{"formula": "SnCl4 adsorbed on bare Ir(111)", "case": "coverage 0.98 per nm², intact", "xc": "r²SCAN+rVV10", "remark": "partly dissociated, with a bond stretched by over 18%; at best metastable, as a reacted form is lower in r2SCAN+rVV10", "minimum Sn-Ir distance between adsorbate Sn and surface Ir [angstrom]": 2.64, "minimum Cl-Ir distance between adsorbate Cl and surface Ir [angstrom]": 2.37, "largest Sn-Cl bond length change upon adsorption [angstrom]": 0.590}